DFT results

The band of the O-H stretch of hydrogen-bonded OH bonded to Si (one mode per cell) at the reacting site after the step O-H* + O-Si(nPr)Cl2* → (O)2Si(nPr)Cl* + HCl (earlier: Si(nPr)Cl3 binds at O-H and loses Cl as HCl) on amorphous SiO2 with a surface OH density of 4.1 nm⁻² (A_cell = 1.5 nm²) was studied in r2SCAN+rVV10 (remark: one small patch, and a learned potential made the glass; the product may have lower forms), where its mean length of the stretching bonds equals 0.968 Å, its Cartesian force constant between the bond's two atoms (along the bond) equals 45.9 eV/Å² and its hydrogen-bond length from H to O equals 1.85 Å.